At the a collision-limit estimate on ωB97M(2)//PBE0-D3(BJ) level, the gas-phase reaction [In(OiPr)3]2 → 2 In(OiPr)3 (remark: not checked against measurements) shows a log10(k∞,max/s⁻¹) at 200 °C of -6.0, a log10(k∞,max/s⁻¹) at 300 °C of -1.5 and a log10(k∞,max/s⁻¹) at 400 °C of 1.6.
According to a collision-limit estimate on ωB97M(2)//PBE0-D3(BJ), the gas-phase reaction [ZnHF]2 → 2 ZnHF (remark: not checked against measurements) has a log10(k∞,max/s⁻¹) at 200 °C of 3.0, a log10(k∞,max/s⁻¹) at 300 °C of 5.3 and a log10(k∞,max/s⁻¹) at 400 °C of 6.9.
According to a collision-limit estimate on CCSD(T)//PBE0-D3(BJ), the gas-phase reaction SnMe(NMe2)3 → Sn(NMe2)3 + Me (remark: not checked against measurements) has a log10(k∞,max/s⁻¹) at 200 °C of -11.1, a log10(k∞,max/s⁻¹) at 300 °C of -6.0 and a log10(k∞,max/s⁻¹) at 400 °C of -2.4.
At the a collision-limit estimate on PBE0-D3(BJ) level, the gas-phase reaction P(OtBu)3 → P(OtBu)2 + OtBu (remark: not checked against measurements) shows a log10(k∞,max/s⁻¹) at 200 °C of -18.5, a log10(k∞,max/s⁻¹) at 300 °C of -11.6 and a log10(k∞,max/s⁻¹) at 400 °C of -6.8.
According to a collision-limit estimate on ωB97M-V//PBE0-D3(BJ), the gas-phase reaction Ga(mmp)3 → Ga(mmp)2 + mmp (mmp: 1-methoxy-2-methyl-2-propoxo) (remark: not checked against measurements) has a log10(k∞,max/s⁻¹) at 200 °C of -23.3, a log10(k∞,max/s⁻¹) at 300 °C of -15.5 and a log10(k∞,max/s⁻¹) at 400 °C of -9.9.
According to a collision-limit estimate on r²SCAN-D4//PBE0-D3(BJ), the gas-phase reaction SiH → Si + H (remark: not checked against measurements) has a log10(k∞,max/s⁻¹) at 200 °C of -17.4, a log10(k∞,max/s⁻¹) at 300 °C of -11.7 and a log10(k∞,max/s⁻¹) at 400 °C of -7.7.
At the a collision-limit estimate on ωB97M-V//PBE0-D3(BJ) level, the gas-phase reaction RuF5 → RuF4 + F (remark: not checked against measurements) shows a log10(k∞,max/s⁻¹) at 200 °C of -9.6, a log10(k∞,max/s⁻¹) at 300 °C of -4.9 and a log10(k∞,max/s⁻¹) at 400 °C of -1.7.
At the a collision-limit estimate on ωB97M(2)//PBE0-D3(BJ) level, the gas-phase reaction GeH3(NEt2) → GeH3 + NEt2 (remark: not checked against measurements) shows a log10(k∞,max/s⁻¹) at 200 °C of -14.1, a log10(k∞,max/s⁻¹) at 300 °C of -8.4 and a log10(k∞,max/s⁻¹) at 400 °C of -4.4.
At the a collision-limit estimate on PBE0-D3(BJ) level, the gas-phase reaction IrCp(cod) → IrCp + cod (cod: 1,5-cyclooctadiene) (remark: not checked against measurements) shows a log10(k∞,max/s⁻¹) at 200 °C of -34.5, a log10(k∞,max/s⁻¹) at 300 °C of -24.9 and a log10(k∞,max/s⁻¹) at 400 °C of -18.1.
According to a collision-limit estimate on r²SCAN-D4//PBE0-D3(BJ), the gas-phase reaction [AlH3]2 → 2 AlH3 (remark: not checked against measurements) has a log10(k∞,max/s⁻¹) at 200 °C of -0.6, a log10(k∞,max/s⁻¹) at 300 °C of 2.4 and a log10(k∞,max/s⁻¹) at 400 °C of 4.5.
At the a collision-limit estimate on ωB97M(2)//PBE0-D3(BJ) level, the gas-phase reaction TaF → Ta + F (remark: not checked against measurements; spin-orbit coupling is treated only roughly) shows a log10(k∞,max/s⁻¹) at 200 °C of -46.5, a log10(k∞,max/s⁻¹) at 300 °C of -35.7 and a log10(k∞,max/s⁻¹) at 400 °C of -28.1.
According to a collision-limit estimate on ωB97M-V//PBE0-D3(BJ), the gas-phase reaction ZrCl(OMe)3 → ZrCl(OMe)2 + OMe (remark: not checked against measurements) has a log10(k∞,max/s⁻¹) at 200 °C of -31.9, a log10(k∞,max/s⁻¹) at 300 °C of -22.8 and a log10(k∞,max/s⁻¹) at 400 °C of -16.4.
At the a collision-limit estimate on PBE0-D3(BJ) level, the gas-phase reaction [CoCl2]2 → 2 CoCl2 (remark: not checked against measurements; a ground state's spin is unsure) shows a log10(k∞,max/s⁻¹) at 200 °C of 3.1, a log10(k∞,max/s⁻¹) at 300 °C of 5.6 and a log10(k∞,max/s⁻¹) at 400 °C of 7.4.
According to a collision-limit estimate on PBE0-D3(BJ), the gas-phase reaction CoCp(CO)(CNMe) → CoCp(CO) + CNMe (CNMe: methyl isocyanide) (remark: not checked against measurements) has a log10(k∞,max/s⁻¹) at 200 °C of 3.3, a log10(k∞,max/s⁻¹) at 300 °C of 5.9 and a log10(k∞,max/s⁻¹) at 400 °C of 7.8.
At the a collision-limit estimate on ωB97M-V//PBE0-D3(BJ) level, the gas-phase reaction SiF3(OMe) → SiF2(OMe) + F (remark: not checked against measurements) shows a log10(k∞,max/s⁻¹) at 200 °C of -57.5, a log10(k∞,max/s⁻¹) at 300 °C of -44.3 and a log10(k∞,max/s⁻¹) at 400 °C of -35.1.
According to a collision-limit estimate on ωB97M-V//PBE0-D3(BJ), the gas-phase reaction Zr(CH2tBu)(NMe2)3 → Zr(NMe2)3 + CH2tBu (remark: not checked against measurements) has a log10(k∞,max/s⁻¹) at 200 °C of -12.9, a log10(k∞,max/s⁻¹) at 300 °C of -7.1 and a log10(k∞,max/s⁻¹) at 400 °C of -3.0.